Calculated properties

According to r2SCAN+D3, Se-As glass (22 at.% As, balance Se) (remark: a learned potential made the glass) has an energy of formation per atom of 0.0238 eV atom⁻¹.
According to r²SCAN, amorphous Si74Y26 oxide (remark: a learned potential made the glass) has an energy of formation per atom of -3.118 eV atom⁻¹.
At the r²SCAN level, amorphous Si43La35Ta22 oxide (remark: a learned potential made the glass) shows an energy of formation per atom of -3.232 eV atom⁻¹.
At the r2SCAN+D3 level, Te-Ge glass (34 at.% Ge, balance Te) (remark: a learned potential made the glass) shows an energy of formation per atom of 0.0517 eV atom⁻¹.
According to r2SCAN+D3, amorphous As47Ge11.5Se29.5Te12 (remark: a learned potential made the glass) has an energy of formation per atom of 0.0179 eV atom⁻¹.
At the r²SCAN level, amorphous Si65Ta35 oxide (remark: a learned potential made the glass) shows an energy of formation per atom of -2.921 eV atom⁻¹.
According to r2SCAN+D3, As-Se-Ge glass (41.5 at.% Se and 11.5 at.% Ge, balance As) (remark: a learned potential made the glass) has an energy of formation per atom of -0.0229 eV atom⁻¹.
According to r2SCAN+D3, Ge-Te-Se-Ga glass (34.1 at.% Te, 20.9 at.% Se and 5 at.% Ga, balance Ge) (remark: a learned potential made the glass) has an energy of formation per atom of -0.0682 eV atom⁻¹.
According to r²SCAN, aluminum silicon oxide glass (Al0.66Si0.34O1.67) (remark: a learned potential made the glass) has an energy of formation per atom of -3.041 eV atom⁻¹.
At the r²SCAN level, amorphous Al50Si26La24 oxide (remark: a learned potential made the glass) shows an energy of formation per atom of -3.243 eV atom⁻¹.
According to r2SCAN+D3, amorphous Sb25Ge12.5Se34.4S28.1 (remark: a learned potential made the glass) has an energy of formation per atom of -0.225 eV atom⁻¹.
According to r²SCAN, magnesium aluminum silicon oxide glass (Mg0.5Al0.28Si0.22O1.36) (remark: a learned potential made the glass) has an energy of formation per atom of -2.965 eV atom⁻¹.
According to r2SCAN+D3, Te-Se-Si-Ge glass (33.8 at.% Se, 20 at.% Si and 5 at.% Ge, balance Te) (remark: a learned potential made the glass) has an energy of formation per atom of -0.144 eV atom⁻¹.
At the r²SCAN level, magnesium aluminum silicon tantalum oxide glass (Mg0.5Al0.3Si0.1Ta0.1O1.4) (remark: a learned potential made the glass) shows an energy of formation per atom of -2.961 eV atom⁻¹.
According to r2SCAN+D3, Te-Se-As-Si glass (25.6 at.% Se, 18 at.% As and 11 at.% Si, balance Te) (remark: a learned potential made the glass) has an energy of formation per atom of -0.0320 eV atom⁻¹.
At the r2SCAN+D3 level, Te-As-Sb-Se glass (18 at.% As, 13 at.% Sb and 12.4 at.% Se, balance Te) (remark: a learned potential made the glass) shows an energy of formation per atom of 0.0437 eV atom⁻¹.